Computed values

| Formula | Symmetry | Case | Theory | Result |
|---|---|---|---|---|
| Mn2CrWO6 | No. 1 | - | r2SCAN+U | formation energy -2.14 eV/atom |
| LiMgVF6 | No. 102 | element: Li | r2SCAN+U | energy above rivals once emptied of Li 35 meV per atom |
| ScMoBe4 | P-6m2 | - | rev-vdW-DF2 | formation energy -0.08 eV/atom |
| KTaWO6 | No. 46 | - | DFT (r2SCAN) | calculated least direct gap 3.94 eV |